Simulation summary

formula  space group  system  theory  result
tetragonal Ag₂CuSiS₄  I-4, no. 82  substitutional Al on the Si site, site fraction 1/4  r2SCAN meta-GGA  density of electronic states g(E) within roughly 0.4 eV on either side of the Fermi level 0.592 states/eV per atom
rhombohedral MoNiAl₁₀  R-3, no. 148  substitutional Li on the Ni site, site fraction 1/4  HSEsol  density of electronic states g(E) within roughly 0.4 eV on either side of the Fermi level 0.378 states/eV per atom
rhombohedral Y₈C₃NS₄  R-3m, no. 166  neutral S vacancy (site 1 of 2), supercell size: 32 atoms  r2SCAN+SOC  density of electronic states g(E) within roughly 0.4 eV on either side of the Fermi level 0.204 states/eV per atom
monoclinic Y₆Bi₃TeSe₂  C2/m, no. 12  -  DFT (PBEsol)  density of electronic states g(E) within roughly 0.4 eV on either side of the Fermi level 0.423 states/eV per atom; shear modulus (VRH average) 37.70 GPa; VRH-averaged elastic modulus E 95.46 GPa; Voigt-Reuss-Hill Poisson ratio ν_VRH 0.266; longitudinal wave velocity of the polycrystalline aggregate 4.029 km s⁻¹; shear sound speed (polycrystalline) 2.274 km s⁻¹